Simulation summary

* β-Si3N4(0001) with 6.0 NH2 and 6.0 NH per nm², N atom (in a molecule with no bond to the surface; bonded to C and Ta) of intact adsorbed Ta(NtBu)(NEt2)3, coverage 0.67 per nm²: PBEsol ΔSCF on r²SCAN+rVV10 geometries (remark: its lab check passed, but had no case like this) EB(N 1s) (adsorbate-free surface E_vac = 0, calibrated to one experimental line) 401.06 eV, N 1s CLS relative to the substrate component 0.51 eV
* bare monoclinic HfO2(001), N atom (bonded to 2 C and Si, and to Hf of the surface) of intact adsorbed SiMe3(NMe2), coverage 0.95 per nm²: PBEsol ΔSCF on r²SCAN+rVV10 geometries (remark: its lab check passed, but had no case like this; the surface is metastable, as it has a lower form; a bond of the surface opens) EB(N 1s) (adsorbate-free surface E_vac = 0, calibrated to one experimental line) 405.11 eV